| Formula | Symmetry | Theory | Electron band mass [m_0] |
|---|---|---|---|
| NaCa₂MnCl₈ (sodium calcium manganese chloride) | P2/m, #10 | r2SCAN+U+rVV10 | 26.00 |